GGA-PBEsol predicts that Ag5CuSn2 (space group P21/m, #11) has an a of 7.751 Å, a unit cell dimension b of 4.682 Å, a c-axis lattice parameter of 7.793 Å, a crystallographic density D_x of 9.980 g/cm³, an average distance from each atom to its closest neighbor of 2.846 Å and an interaxial angle β in the conventional cell of 98.55 deg.

GGA-PBEsol predicts that O5TaV (space group P21/m, #11) (uniaxially strained by -0.5% along [100]) has an a of 3.878 Å, a unit cell dimension b of 3.720 Å, a c-axis lattice parameter of 12.41 Å, a crystallographic density D_x of 5.787 g/cm³, an average distance from each atom to its closest neighbor of 1.812 Å and a d_min(Ta–first shell) of 1.902 Å.